Calculated properties

Within MACE-MPA-0 (machine-learned potential), MgCd5ZnTe7 in R3m is found to have an elastic constant C44 of 10.47 GPa, a Poisson's ratio (Hill average) of 0.339, a longitudinal speed of sound in a polycrystal of 3.140 km/s, a transverse speed of sound in a polycrystal of 1.551 km/s and an elastic Debye temperature of 157.8 K.

BiYCu2O6 in #146 was studied in PET-OMat-S (machine-learned potential), where its elastic constant C44 equals 49.39 GPa, its Poisson's ratio (Hill average) equals 0.315, its longitudinal speed of sound in a polycrystal equals 4.987 km/s, its transverse speed of sound in a polycrystal equals 2.593 km/s and its elastic Debye temperature equals 380.4 K.

Within SevenNet-l3i5 (machine-learned potential), AgLuO in #129 is found to have an elastic constant C44 of 12.79 GPa, a Poisson's ratio (Hill average) of 0.405, a longitudinal speed of sound in a polycrystal of 3.388 km/s, a transverse speed of sound in a polycrystal of 1.352 km/s and an elastic Debye temperature of 174.4 K.

Within PET-MAD-S 1.6 (machine-learned potential), Cu2STe in R3m is found to have an elastic constant C44 of 15.06 GPa, a Poisson's ratio (Hill average) of 0.403, a longitudinal speed of sound in a polycrystal of 4.041 km/s, a transverse speed of sound in a polycrystal of 1.629 km/s and an elastic Debye temperature of 200.1 K.

In2NaSbTe2 in #119 was studied in PET-OMAD-S (machine-learned potential), where its elastic constant C44 equals 3.78 GPa, its Poisson's ratio (Hill average) equals 0.387, its longitudinal speed of sound in a polycrystal equals 2.759 km/s, its transverse speed of sound in a polycrystal equals 1.186 km/s and its elastic Debye temperature equals 119.8 K.

AuLa3 in #123 was studied in PET-OMat-S (machine-learned potential), where its elastic constant C44 equals 23.87 GPa, its Poisson's ratio (Hill average) equals 0.268, its longitudinal speed of sound in a polycrystal equals 2.590 km/s, its transverse speed of sound in a polycrystal equals 1.459 km/s and its elastic Debye temperature equals 152.6 K.

HgRbTlTe in #216 was studied in WC, where its elastic constant C44 equals 0.32 GPa, its Poisson's ratio (Hill average) equals 0.470 and its median energy of the optical transitions equals 2.506 eV.

Within MACE-MPA-0 (machine-learned potential), LiZn9 in #123 (remark: doubtful: the cell is unstable against strain in DFT) is found to have an elastic constant C44 of 3.33 GPa and a Poisson's ratio (Hill average) of 0.427.

Nb3Hf2N4 in #164 was studied in SevenNet-0 (machine-learned potential), where its elastic constant C44 equals 73.78 GPa, its Poisson's ratio (Hill average) equals 0.385, its longitudinal speed of sound in a polycrystal equals 5.555 km/s, its transverse speed of sound in a polycrystal equals 2.401 km/s and its elastic Debye temperature equals 350.5 K.

Within PBEsol, OsFrF6 in #166 is found to have an elastic constant C44 of 2.71 GPa, a Poisson's ratio (Hill average) of 0.319, a longitudinal speed of sound in a polycrystal of 1.865 km/s, a transverse speed of sound in a polycrystal of 0.962 km/s and an elastic Debye temperature of 118.8 K.

Pb2Au2ScCa in #164 was studied in PET-OMat-S (machine-learned potential), where its elastic constant C44 equals 16.80 GPa, its Poisson's ratio (Hill average) equals 0.351, its longitudinal speed of sound in a polycrystal equals 2.612 km/s, its transverse speed of sound in a polycrystal equals 1.252 km/s and its elastic Debye temperature equals 143.7 K.

MgHgZn2S4 in P-4m2 was studied in PET-OMAD-S+D3(BJ) (machine-learned potential), where its elastic constant C44 equals 30.91 GPa, its Poisson's ratio (Hill average) equals 0.359, its longitudinal speed of sound in a polycrystal equals 4.571 km/s, its transverse speed of sound in a polycrystal equals 2.146 km/s and its elastic Debye temperature equals 261.4 K.